CuHgPtO4 (space group Imma) was studied in r2SCAN, where its net magnetic moment μ equals 0.00 μB per atom.
Cu3MgMn4O12 (space group Im-3) was studied in r²SCAN+U, where its net magnetic moment μ equals 0.45 μB per atom.
Within r2SCAN, LiPa5S8 (space group C2) is found to have a net magnetic moment μ of 0.00 μB per atom.
cesium hexafluoromanganate(IV) (space group Fm-3m) was studied in r²SCAN+U, where its net magnetic moment μ equals 0.33 μB per atom.